Simulation summary

When an H atom (neighbours In at 1.99 Å (which has 4 O), In at 2.02 Å (5 O), In at 2.17 Å (5 O); nearest O at 2.43 and 2.66 Å; H at 2.12 Å) at an O vacancy holding two H (charge 0; as two H on metals; the missing O was bonded to 4 In; nearest metals In at 2.0 Å, In at 2.2 Å, In at 2.3 Å, In at 2.4 Å and In at 3.3 Å) in amorphous In2O3 is calculated with HSE06 on r²SCAN geometries (remark: such values missed their lab check, which had only other elements; a learned potential made the glass), the ²H QCC (C_Q) is -0.020 MHz and the electric field gradient asymmetry parameter is 0.89.
We ran HSE06 on r²SCAN geometries on an H atom (of a hydroxyl; nearest O at 0.981 and 1.80 Å; its O has Ga at 2.00 Å (which has 5 O), Zn at 2.00 Å (4 O), Zn at 2.12 Å (4 O)) at interstitial H (charge -1; as a hydroxyl; nearest metals Zn at 2.4 Å, Ga at 2.5 Å, Zn at 2.6 Å, Ga at 2.6 Å and In at 3.1 Å) in amorphous 1:4:1 indium-gallium-zinc oxide (remark: such values missed their lab check, which had only other elements; a learned potential made the glass; metals trap two of the electrons, and in HSE06 such forms are almost never as stable as charge +1; includes a lasting rearrangement of the glass) and found that its ²H QCC (C_Q) is 0.239 MHz and its electric field gradient asymmetry parameter is 0.01.
When an H atom (of a hydroxyl; nearest O at 0.969 and 2.10 Å; its O has Zn at 2.07 Å (which has 5 O), Zn at 2.07 Å (5 O), Zn at 2.11 Å (4 O)) at interstitial H (charge -1; as a hydroxyl; nearest metals Zn at 2.4 Å, Zn at 2.5 Å, Zn at 2.6 Å, Zn at 2.6 Å and Zn at 2.8 Å) in non-crystalline Ga-Zn oxide of metal composition Ga:Zn = 1:5 is calculated with LAK on r²SCAN geometries (remark: such values missed their lab check, which had only other elements; a learned potential made the glass; it may ionize in a larger cell; metals trap two of the electrons, and in HSE06 such forms are almost never as stable as charge +1; includes a lasting rearrangement of the glass), the ²H QCC (C_Q) is 0.288 MHz and the electric field gradient asymmetry parameter is 0.06.
We ran LAK on r²SCAN geometries on an H atom (neighbours Ga at 1.66 Å (which has 3 O), Ga at 1.73 Å (3 O); nearest O at 2.72 and 2.73 Å) at an O vacancy holding one H (charge +1; as H on metal; the missing O was bonded to 3 Ga; nearest metals Ga at 1.6 Å, Ga at 1.9 Å, Ga at 3.0 Å, Ga at 3.2 Å and Ga at 3.6 Å) in non-crystalline Ga-Zn oxide of metal composition Ga:Zn = 5:1 (remark: such values missed their lab check, which had only other elements; a learned potential made the glass; includes a lasting rearrangement of the glass) and found that its ²H QCC (C_Q) is 0.100 MHz and its electric field gradient asymmetry parameter is 0.10.
When an H atom (of a hydroxyl; nearest O at 0.991 and 1.80 Å; its O has Ga at 1.91 Å (which has 4 O), In at 2.29 Å (6 O), In at 2.33 Å (6 O)) at interstitial H (charge +1; as a hydroxyl; nearest metals Ga at 2.4 Å, Ga at 2.5 Å, In at 2.5 Å, Ga at 2.6 Å and In at 2.8 Å) in non-crystalline In-Ga oxide of metal composition In:Ga = 1:2 is calculated with r2SCAN meta-GGA (remark: such values missed their lab check, which had only other elements; a learned potential made the glass), the ²H QCC (C_Q) is 0.217 MHz and the electric field gradient asymmetry parameter is 0.01.